crystal	case	functional	remark	standard deviation of the initial-state O 1s core-level shift across atoms [eV]	lowest O 1s binding energy relative to the mean over O atoms (initial state) [eV]	max. initial-state O 1s BE shift (vs. the mean of these O atoms) [eV]
a-Ga-Zn-O (cation ratio Ga:Zn = 5:1)	102 O atoms, defect-free, quenched sample 4	DFT-r2SCAN	not checked against measurements; a learned potential made the glass	0.34	-1.50	0.96
amorphous multicomponent oxide with In, Ga and Zn cations in a mole ratio of 2:1:2	91 O atoms, defect-free, quenched sample 6	DFT-r2SCAN	not checked against measurements; a learned potential made the glass	0.36	-0.93	0.73